Calculated properties

formula  symmetry  case  functional  mean outward relaxation of the nearest neighbours around the defect [Å]  maximum host-atom displacement [Å]
Hf1 Pd5 Zn1  No. 123  neutral Zn-on-Hf antisite defect, periodic cell with 28 atoms  r²SCAN  -0.033  0.076